Computed values

When the band of the torsion of OH bonded to Si (one mode per cell) at the reacting site after the step O-H* + HfBr4 → O-HfBr3* + HBr on α-cristobalite SiO<sub>2</sub>(101) slab bearing 4.9 single silanols (≡Si-OH) per square nanometer of surface (1.6 nm² cell) is calculated with GGA-PBEsol (remark: not checked against measurements; the product may have lower forms), the infrared intensity (per cell, field normal to the surface) is 1.8 km/mol.

We ran r2SCAN+rVV10 on the band of the wag of SiH2 bonded to two Si (one mode per cell) at the reacting site before the step Si2H5* → SiH* + SiH4(g) (at two bonded surface atoms (Si-Si2H5 and Si-H)) on otherwise H-covered Si(110) (1.3 nm² cell) (remark: not checked against measurements; this method's intensities are noisy on Si and Ge, and weak ones by twofold or more) and found that its infrared intensity (per cell, field normal to the surface) is 67 km/mol.